WC run on Ca2NiO4 [Fd-3m, #227] finished: magnetization M = 0.57 μ_B/atom
r²SCAN run on Ti4VGa5 (110) surface [P4/mmm, #123], 5.8 Å thick film (remark: doubtful) finished: magnetization M = 0.45 μ_B/atom
optB88-vdW run on Fe10Si, (100) film, about 10 Å thick, with Ru for the outermost Fe finished: magnetization M = 1.97 μ_B/atom
mBEEF run on Hf4CrN4 [I4/m, #87] finished: magnetization M = 0.18 μ_B/atom
GGA-PBEsol run on MgFe6Ge4, (0001)-oriented slab, around 13 Å in thickness, indices relative to the ordered structure's axes, outermost Ge exchanged for Pb finished: magnetization M = 0.90 μ_B/atom
r²SCAN run on Mn2Fe2Co3 [I4/mmm, #139] finished: magnetization M = 2.03 μ_B/atom
r²SCAN+rVV10 run on MnS2 [P6_3mc, #186], 2D form, 4 layers thick finished: magnetization M = 1.00 μ_B/atom
SOGGA run on Ir2RhCo3 (11-20) surface [P3m1, #156], 7.9 Å thick film finished: magnetization M = 0.88 μ_B/atom
GGA-PBEsol run on TiNb2Mn3 (110) surface [P4/mmm, #123], 8.5 Å thick film finished: magnetization M = 0.39 μ_B/atom
GGA-PBEsol run on Hf2MnRh (110) surface [P4/mmm, #123], 8.9 Å thick film finished: magnetization M = 0.27 μ_B/atom
HSE run on Mg6MnGa2 (10-10) surface [P-62m, #189], 6.9 Å thick film (remark: not the ground state) finished: magnetization M = 0.52 μ_B/atom
GGA-PBEsol run on LaFe2Si (11-20) surface [R-3m, #166], 4.0 Å thick film finished: magnetization M = 0.86 μ_B/atom
GGA-PBEsol run on L12 Mn3Sb [Pm-3m, #221] finished: magnetization M = 1.49 μ_B/atom
r²SCAN run on MnP-type VS (110) surface, 5.5 Å thick film (remark: doubtful) finished: magnetization M = 0.25 μ_B/atom
HSE run on PtFeO2 (11-20) surface [R-3m, #166], 6.9 Å thick film finished: magnetization M = 1.23 μ_B/atom
N12 run on CePd2Si2 [I4/mmm] finished: magnetization M = 0.13 μ_B/atom
HSE run on Fe4CoPt2Ni [P4mm, #99] finished: magnetization M = 2.08 μ_B/atom
r²SCAN run on SrMnPdAs2 (100) surface [I-4m2, #119], 6.2 Å thick film finished: magnetization M = 0.76 μ_B/atom
HSE run on RuCo2Al (110) surface [Fm-3m, #225], 6.1 Å thick film finished: magnetization M = 1.36 μ_B/atom
HISS run on Ta2WMn (110) surface [Fm-3m, #225], 11.1 Å thick film finished: magnetization M = 0.38 μ_B/atom
GGA-PBEsol run on Co2Pt2Ni3 (001) surface [I4/mmm, #139], 12.2 Å thick film finished: magnetization M = 0.84 μ_B/atom
r²SCAN run on CaMnF6 (100) surface [C2/m, #12], 11.7 Å thick film finished: magnetization M = 0.38 μ_B/atom
BEEF-vdW run on YFe4Ge2, (100)-oriented slab, t ≈ 7 Å, outermost Ge atoms replaced with Si finished: magnetization M = 0.72 μ_B/atom
GGA-PBEsol run on Hf3TaMn4 [P4/mmm], (110) surface, 4.4 Å film finished: magnetization M = 0.80 μ_B/atom
GGA-PBEsol run on FePt2 [I4/mmm], (001) surface, 22.6 Å film finished: magnetization M = 1.21 μ_B/atom
HSE run on GdCuAl4Ge2 [C2/m, #12] finished: magnetization M = 0.88 μ_B/atom
GGA-PBEsol run on Mn2FePdNi2 [P4mm, #99] finished: magnetization M = 1.96 μ_B/atom
HSE run on Co3Ni2Ag3 [Cmmm, #65] (remark: doubtful: the run may have ended in a false, metastable or unconverged electronic or spin state) finished: magnetization M = 0.90 μ_B/atom
HSE run on IrCoCuAl, (110)-oriented slab, t ≈ 8 Å, outermost Al atoms replaced with Ni finished: magnetization M = 0.75 μ_B/atom
r²SCAN+rVV10 run on Fe2Ga2S5 [P-3m1, #164] (remark: not the ground state) finished: magnetization M = 0.89 μ_B/atom
r²SCAN run on Cs2NaTiF6 (110) surface [Fm-3m, #225], 9.3 Å thick film finished: magnetization M = 0.10 μ_B/atom
HISS run on FeNi3 [Fmmm, #69] finished: magnetization M = 1.43 μ_B/atom; vs observed: Fe0.25Ni0.75 (Pm-3m): saturation moment per atom 1.22 μB (single crystal, 300 K, atomically ordered, volume magnetization)